Calculated properties

When the formation of the SiHBrI⁺/Br⁻ ion pair in electron collisions with free SiHBr2I molecules is calculated with CCSD(T)//ωB97X-D3(BJ) (remark: not checked against measurements), the thermochemical threshold at 0 K is 7.99 eV.

We ran B3LYP-D4/C-PCM with no outer waters on the aqueous [Co(C4H5O6)(H2O)4]⁺ ion (octahedral, quartet, ligand bound by 1 alcohol OH and 1 carboxyl O, protonated at alcohol O, carboxyl O and coordinated alcohol O; ligand, in any protonation state: L-tartrate) and found that its length of the bond between Co and the carboxyl O of the ligand is 2.041 Å, its bond length from Co to the ligand's alcohol OH is 2.158 Å, its shortest cobalt–water bond length is 2.106 Å and its d_max(Co–OH2) is 2.145 Å.

When the gas-phase dissociative ionization e⁻ + InHMe → InH⁺ + CH3 + 2 e⁻ is calculated with PBE0-D3(BJ)//ωB97X-D3(BJ) (remark: not checked against measurements), the thermochemical threshold at 0 K is 9.07 eV.

We ran r2SCAN+rVV10//rev-vdW-DF2 on CH3NH2 adsorbed on Ni/Si-terminated NiSi(010) (axes b < a < c) (remark: the same calculation in rev-vdW-DF2 missed its lab check on binding energies) and found that its harmonic Gibbs free energy of adsorption at 10 Pa and 200 °C is -0.36 eV, its harmonic Gibbs free energy of adsorption at 10 Pa and 300 °C is -0.11 eV and its harmonic Gibbs free energy of adsorption at 10 Pa and 400 °C is 0.14 eV.

We ran CCSD(T)//ωB97X-D3(BJ) on the gas-phase dissociative ionization e⁻ + B(OiPr) → B⁺ + OiPr + 2 e⁻ (remark: not checked against measurements) and found that its thermochemical threshold at 0 K is 14.52 eV.

We ran RPBE//r2SCAN+rVV10 on the removal of one surface atom as SiCl(g) on Si0.5Ge0.5(100)-(2×1), with one H on each dimer atom, after replacing 6.5 H per nm² by Cl (1.23 nm^2 surface supercell) (remark: not checked against measurements; an upper bound; one random arrangement of the alloy) and found that its removal energy at the easiest site found, with any ligands taken from the surface is 4.17 eV.

We ran PBE0-D3(BJ)/SMD//B3LYP-D4 on the aqueous cleavage of the Si-O bond of Si(OSiH3)2F-OSiH3 (a cluster model of SiO2) by water (helped by NH4⁺) (3 further explicit waters, etchant at 1 mol/L, associative path) (remark: this method missed its lab check; in ωB97M-V/SMD it lies below a neighboring minimum, so is no barrier from that side) and found that its ΔG of TS2 vs. separated reactants (H transfer, 25 °C) is 56.2 kJ mol⁻¹, its ΔG(separated reactants → H-transfer TS3) at 25 °C is 63.0 kJ mol⁻¹ and its ΔG_TS4 relative to the sum of the isolated reactants (Si-O scission, T = 25 °C) is 66.0 kJ mol⁻¹.

We ran optB86b-vdW on r2SCAN geometries on Al migration by the interstitial mechanism in ZrN (space group Fm-3m) (remark: not checked against measurements) and found that its migration barrier in all three dimensions is 2.12 eV and its solution energy at the highest saddle point, relative to bulk Al is 10.14 eV.

When the gas-phase reaction HfCl2(OiPr)2 → HfCl2(OiPr) + OiPr is calculated with a collision-limit estimate on CCSD(T)//PBE0-D3(BJ) (remark: not checked against measurements), the upper bound on log10(k∞/s⁻¹) at 200 °C is -38.6, the upper bound on log10(k∞/s⁻¹) at 300 °C is -28.4 and the upper bound on log10(k∞/s⁻¹) at 400 °C is -21.2.

We ran HSE on Si on Ru's site in a stack of amorphous HfO2 between Ru(0001) electrodes (in the electrode's outer plane at interface 1, at a site bonded to 1 Hf + 9 Ru, 10.5×10¹³ per cm²) (remark: one site in one model; run without spin; a hybrid's energy for a metal is a doubtful reference; not checked against measurements) and found that its defect formation energy at the electrode's Fermi energy, with chemical potentials taken from Si and hcp Ru is -1.72 eV.

When a C atom occupying a Si lattice site next to a C atom occupying a N lattice site in beta-silicon nitride (space group P63/m) (charge 0, spin 1/2, on the N site with 3 Si at a mean 1.73 Å, about Cs symmetry, nucleus: Si with 3 N at 1.72 to 1.75 Å and 1 C at 1.86 Å, 1.86 Å from the atom with the most spin) is calculated with HSE (remark: the isotropic part lacks core polarization), the isotropic hyperfine constant a(²⁹Si) is 41.1 MHz and the anisotropic ²⁹Si hyperfine constant b (A∥ = a + 2b) is -1.70 MHz.

We ran ωB97M-V without VV10//ωB97X-D3(BJ) on gaseous Ti(NH2)2 (name: diamidotitanium) (remark: not checked against measurements) and found that its orientationally averaged static electronic polarizability is 12.3 Å3.

We ran GGA-PBEsol on Cr migration by the interstitial mechanism in wurtzite ZnO (space group P63mc) (path: the lowest for long-range travel within one plane, charge +3) (remark: not checked against measurements) and found that its migration energy is 1.03 eV and its volume of migration, defined as +∂Em/∂p is 8.0 Å3.

When the reaction SiH3SiH* → SiH3* + SiH* on Ru/Si-terminated CsCl-type RuSi(110) is calculated with harmonic transition-state theory on r2SCAN+rVV10//rev-vdW-DF2 (remark: the same calculation in rev-vdW-DF2 missed its lab check on barriers), the 300 °C reverse rate constant per site at unit coverages, log10(k/s⁻¹) is 8.0.

We ran CCSD(T)//ωB97X-D3(BJ) on the gas-phase dissociative ionization e⁻ + WO2(OMe) → WO2 + OCH3⁺ (rearranged) + 2 e⁻ (remark: not checked against measurements) and found that its thermochemical threshold at 0 K is 11.99 eV.

We ran B2GP-PLYP-D3(BJ)//ωB97X-D3(BJ) on the gas-phase dissociative electron attachment e⁻ + Mg(NH2)(NEtMe) → Mg(NEtMe) + NH2⁻ (remark: not checked against measurements) and found that its thermochemical threshold at 0 K is 2.91 eV.